Calculated properties

CrAsSiO [Pmmn] (spins up-up-down-down) was studied in PBEsol+SOC, where its net magnetic moment equals 0.00 μB per atom.
Fe4NiGa2 intermetallic [#166] (-1.5% biaxial strain in the (0001) plane) was studied in DFT (PBEsol), where its net magnetic moment equals 1.17 μB per atom.